Calculated properties

Si(100)-(2×1), with one H on each dimer atom, etch step (*Si)SiF3 + H2O(g) → *SiH + SiF3(OH)(g) (H2O breaking the last Si-Si back bond; once the site has reacted with 2 HF), 1.18 nm² cell / transition-state theory on HSE06-D3(BJ)//r2SCAN+rVV10 (remark: r2SCAN+rVV10 missed its lab check on barriers) / log10 of the rate of passing over the activation barrier in s⁻¹ per available site, gas reactant at 1 Torr, 25 °C -19.2 / log10 of the rate of passing over the activation barrier in s⁻¹ per available site, gas reactant at 1 Torr, 250 °C -10.0 / log10 of the rate of passing over the activation barrier in s⁻¹ per available site, gas reactant at 1 Torr, 600 °C -4.9 / log10 of the rate constant (s⁻¹) from the adsorbed state at 25 °C -12.5 / log10 of the rate constant (s⁻¹) from the adsorbed state at 250 °C -2.3
OH-covered amorphous SiO₂ (4.1 nm⁻²), etch step (*O)3SiF + HCl(g) → (*O)2SiClF + *OH (HCl breaking the Si-O back bond), at a site where one Si atom starts bonded to F at 1.59, O at 1.60, O at 1.63, O at 1.63 Å, 1.45 nm² cell / transition-state theory on HSE06-D3(BJ)//r2SCAN+rVV10 (remark: r2SCAN+rVV10 missed its lab check on barriers; one patch of a glass that a learned potential made; one site of one small amorphous model; the reference surface relaxed to a lower form; the surface is metastable, as it has a lower form) / log10 of the rate of passing over the activation barrier in s⁻¹ per available site, gas reactant at 1 Torr, 25 °C -15.1 / log10 of the rate of passing over the activation barrier in s⁻¹ per available site, gas reactant at 1 Torr, 250 °C -7.6 / log10 of the rate of passing over the activation barrier in s⁻¹ per available site, gas reactant at 1 Torr, 600 °C -3.5 / log10 of the rate constant (s⁻¹) from the adsorbed state at 25 °C -12.5 / log10 of the rate constant (s⁻¹) from the adsorbed state at 250 °C -1.9 / log10 of the rate constant (s⁻¹) from the adsorbed state at 600 °C 3.7